Simulation summary

1. Sn<sub>3</sub>InRb<sub>2</sub>O<sub>8</sub> (R-3m, rhombohedral): r2SCAN volume 17.8 Å³/atom
2. Au<sub>3</sub>K<sub>4</sub>Cs<sub>2</sub>S<sub>2</sub> (Immm, orthorhombic): LDA volume 30.6 Å³/atom